Simulation summary

r²SCAN on r²SCAN+rVV10 geometries gives an N atom (bonded to 2 C and Zr, and to Al of the surface) of intact adsorbed Zr(NEtMe)4 on OH-terminated amorphous Al2O3 (7.2 OH nm⁻²) (θ = 0.45 nm⁻²) (remark: one small patch, and a learned potential made the glass; the surface is metastable, as it has a lower form; at best metastable, as a reacted form is lower; a bond of the surface opens) a net Bader charge of the nitrogen atom in the ground state of -1.41 e, a Bader charge on core-ionised N, counting the hole's positive charge of -1.27 e and an increase in the adsorbate's Bader electron population with the core hole (an overestimate of the charge transfer) of 0.13. PBEsol gives the band of the O-H stretch of weakly hydrogen-bonded OH bonded to Si (2 modes per cell) at the reacting site before the step O-HfCl3* + N2H4 → O-HfCl2(NHNH2)* + HCl (earlier: HfCl4 binds at O-H and loses Cl as HCl) on α-cristobalite SiO2(101) with 4.9 single silanols per nm² (1.6 nm² cell) (remark: not checked against measurements; rough, from few k-points) an in-plane IR intensity per cell (x + y) of 640 km/mol. LAK ΔSCF on r²SCAN geometries predicts that a Zn atom (with a share of the trapped electrons; neighbours O at 2.10, 2.12 and 2.14 Å; nearest metal Ga at 2.43 Å; 4.0 Å from the defect) at interstitial H (charge -1; as a hydroxyl; nearest metals Ga at 2.4 Å, Zn at 2.7 Å, Ga at 2.8 Å, Ga at 3.0 Å and Ga at 3.0 Å) in amorphous Ga-Zn mixed oxide with a molar Ga-to-Zn ratio of 2:1 (remark: not checked against measurements; a learned potential made the glass; metals trap two of the electrons; without the cell's charged background, about 0.2 eV higher per unit of positive charge) has a Zn 2p core-level binding energy shift relative to the Zn average in the defect-free film of 0.16 eV. HSE06 on r²SCAN+rVV10 geometries predicts that zinc blende AlN with Li on 8.33% of the cation sites and Hf on 16.7% of the cation sites (stress-free, one quasi-random Al36Hf8Li4N48 cell) (remark: this method missed its lab check) has a calculated electronic band gap (counting any defect levels) of 1.59 eV. LAK on r²SCAN geometries predicts that an In atom (neighbours O at 2.01, 2.02, 2.09 and 2.16 Å; nearest metal Zn at 2.98 Å; 2.45 Å from the defect) at an O vacancy (charge +2; the missing O was bonded to 2 In and 2 Zn; nearest metals In at 2.4 Å, In at 2.5 Å, Zn at 2.5 Å, Zn at 2.9 Å and Zn at 2.9 Å) in amorphous In-Zn mixed oxide with a molar In-to-Zn ratio of 1:3 (remark: such values missed their lab check, which had only other elements; a learned potential made the glass) has a ¹¹⁵In quadrupolar coupling constant C_Q of 329 MHz and an EFG asymmetry parameter η of 0.65. harmonic transition-state theory on r²SCAN+rVV10//rev-vdW-DF2 gives the reaction CH3CH2I* → CH3CHI* + H* on Ir(111) precovered with 1.9 hfac per nm² (1.61 nm² cell, hfac: hexafluoroacetylacetonate) (remark: the same calculation in rev-vdW-DF2 missed its lab check on clean surfaces' barriers; any barrier to entering the layer is left out) a log10(sr) at 300 °C, with sr the reactive sticking coefficient without blocking by the layer of 0.0. PBEsol on HSE06 geometries predicts that Si on Hf's site next to a vacancy of O in HfO2 (Pca21) (charge -3, spin 1/2, on the O site with 3 Hf at a mean 2.10 Å, about C1 symmetry, nucleus: O with 3 Hf at 2.06 to 2.11 Å, 2.93 Å from the atom with the most spin) (remark: the electron may be partly the host's own) has a ¹⁷O Fermi contact term of -14.1 MHz, an anisotropic ¹⁷O hyperfine coupling constant b (A∥ = a + 2b) of -1.30 MHz and a net spin within the atom's Voronoi cell of 0.021 electrons. HSE06 ΔSCF predicts that an O atom (bonded to 1 S at 1.64 Å and 2 Hf at 2.10 to 2.29 Å; bonded to the added S; 1.7 Å into the amorphous HfO2 from the interface) at an O vacancy with added S (charge +2; 2.6 Å into the amorphous HfO2 from the interface) in a stack of amorphous HfO2 on amorphous In2O3 (remark: atoms' shifts narrowly missed their lab check; one small model of the interface; includes a wider rearrangement of the stack) has an O 1s binding energy shift with respect to the same atom without the defect of 2.45 eV. ωB97M-V//r²SCAN+rVV10 predicts that the reaction Ga(OiPr)2* + F* → Ga vacancy + GaF(OiPr)2(g) at a top Ga atom (originally bonded to 5 F) on five-coordinate site of GaF3(01-12) (lateral cell area of 2.01 nm²) (remark: not checked against measurements; a state may be metastable) has an energy cost of releasing the etch product from the surface into the gas phase of 4.96 eV. DD-PBE0 on HSE06 geometries predicts that the complex formed by a N vacancy defect and a Ga substitutional on Al in aluminum nitride (AlN) (charge +2, spin 1/2, about Cs symmetry, nucleus: Al with 3 N at 1.82 Å, 3.63 Å from the atom with the most spin) has a ²⁷Al CQ of 28.2 MHz and a net spin within the atom's Voronoi cell of 0.065 electrons. HISS gives Sn_Ga near the a-Al2O3/a-InGa3Zn2O8 interface (1.1 Å into the amorphous InGa3Zn2O8 from interface 1, at a site bonded to 4 O, Fermi level at the VBM of amorphous InGa3Zn2O8, against grey Sn and α-Ga) (remark: one site in one model; a hybrid's energy for a metal is a doubtful reference; not checked against measurements) a formation energy (q = +1) of -1.92 eV. r²SCAN with a full core hole predicts that an O atom (neighbours Ga at 1.83 Å (which has 4 O), Ga at 1.92 Å (5 O), Ga at 2.05 Å (5 O)) in amorphous Ga-Zn mixed oxide with a molar Ga-to-Zn ratio of 5:1 (no defects, quench #6, broadening = 1 eV, energy calibrated to expt. ZnO peak) (remark: such values missed their lab check; a learned potential made the glass) has a leading-edge position of the O K-edge XAS at σ_abs = 0.25 Mb of 532.73 eV, a centroid energy of the O K-edge absorption spectrum between 528 and 548 eV of 538.87 eV, an O K-edge XANES peak energy (peak 1 of 3) of 534.3 eV, an O K-edge absorption peak energy (2nd of 3 peaks) of 540.2 eV and an E_peak (O K-edge absorption, peak 3 of 3) of 545.5 eV. r2SCAN gives cleavage fracture along a (100) sheet of N_i defects in copper (Cu) (Fm-3m) (N at the cleaved surface after relaxation, N areal density 3.92 nm⁻², i.e. 1 per 4 in-plane primitive cells, uncharged cell, interlayer spacing 1.79 Å at the cut) an electron work function (of the face with N) of 4.92 eV. HSE06 gives the complex formed by a substitutional Se impurity and a substitutional Au impurity in silicon (Si) (q = +1, S = 1, approx. C3v) (remark: the ground state is unsure) a sum of Au atomic spin populations of 0.37 electrons, a sum of Se atomic spin populations of 0.02 electrons and a sum of Si atomic spin populations of 1.61 electrons. HSE06+D3(BJ) gives a tungsten vacancy close to the a-HfO2/ML-WS2 interface (distance 3.1 Å from interface 2 into the WS2 monolayer, site bonded to 6 S atoms) (remark: one site in one model; one charge is only metastable; the carrier is trapped on other atoms nearby; not converged with the cell's size; this method missed its lab check) a vertical -3→-4 CTL above the VBM of 1L WS2 of 2.63 eV, a lattice relaxation energy following the vertical -3 → -4 transition of 0.25 eV, a vertical -4→-3 CTL above the VBM of 1L WS2 of 2.20 eV, a lattice relaxation energy following the vertical -4 → -3 transition of 0.17 eV and a 1D configuration coordinate offset ΔQ, charge states -3/-4 of 2.2 amu^½ Å. PBE0-D3(BJ)/SMD//B3LYP-D4 with no outer waters predicts that the aqueous conversion of [Ru(C3H2O4)(OH)(H2O)4]⁻ (octahedral, singlet, ligand bound by 1 carboxyl O) to [Ru(C3H2O4)(OH)(H2O)3]⁻ (octahedral, singlet, ligand bound by 2 carboxyl O) (balanced by liquid water; ligand, in any protonation state: malonate) (remark: not checked against measurements) has a change in standard Gibbs free energy at 25 °C of -17.2 kJ/mol.